First-principles data

CaMg7Ge4 (P-43m) | DFT-PBE | ρ: 2.998 g cm⁻³ | average nearest-neighbor distance: 2.804 Å | lattice constant a: 6.521 Å | average Ge-site bond length (8 nearest neighbors): 2.824 Å
orthorhombic tin tungsten oxide SnWO5 (#26), biaxial ε_∥ = +2%, (100) plane | DFT-HSE06 | calculated E_g^dir: 4.250 eV
orthorhombic lead zirconium tin oxide Pb2ZrSnO6 (#25) | DFT-PBEsol | ρ: 8.494 g cm⁻³ | average nearest-neighbor distance: 2.129 Å | lattice constant a: 4.109 Å | unit cell dimension b: 8.174 Å | unit-cell parameter c: 4.193 Å | average Pb-site bond length (4 nearest neighbors): 2.571 Å
ZrS2 (I-42d) | DFT-PBEsol | cell volume per atom: 29.1 Å³ per atom
PdMg (R-3m) | PET-MAD-S 1.6 (machine-learned potential) | θ_D^el: 249.4 K
Ca2Cd3As3 (P4mm) | DFT-PBEsol | E_form: -0.42 eV atom⁻¹
monoclinic titanium vanadium oxide TiV3O8 (#8), biaxial ε_∥ = -3.6%, (001) plane | DFT-r2SCAN | total magnetic moment per atom: 0.25 Bohr magnetons per atom
kappa-Fe3AlC, under uniaxial strain of +1.5% in the [001] direction, other dimensions fixed | DFT-PBE | DOS within ~0.2 eV of E_F: 0.941 states/eV per atom | spin polarisation in the vicinity of the Fermi level: -55.74 % | maximum spin magnetic moment on a single atom: 1.077 μ_B
monoclinic tungsten molybdenum sulfide WMo3S8 (#8), uniaxially strained by -2% along [010] | GFN1-xTB (tight binding) (remark: doubtful: it relaxed to a cell whose proportions differ from the given one's by over 8%) | cell volume per atom: 17.2 Å³ per atom
trigonal ScAlBN3 (#156), lattice parameters set to GaAlBN3 values | DFT-HSE06 | calculated band gap: 3.44 eV
In4PN3 (P-43m) | DFT (LDA) | estimated Vickers hardness (empirical correlation): 6.627 GPa | longitudinal sound speed in the polycrystalline material: 5.246 km/s | shear sound speed (polycrystalline): 2.613 km/s | θ_D^el: 338.2 K
Pb5SeTe4 (R-3m), -4.5% uniaxial strain along [11-20] | GFN1-xTB (tight binding) | cell volume per atom: 28.9 Å³ per atom